Computed values

| crystal | space group | method | average on-site force constant of Ba [N/m] | average on-site force constant of Hf [N/m] | average on-site force constant of Mo [N/m] | average on-site force constant of O [N/m] |
|---|---|---|---|---|---|---|
| monoclinic Ba3Hf2MoO9 | C2/m | r2SCAN+U | 102 | 365 | 417 | 171 |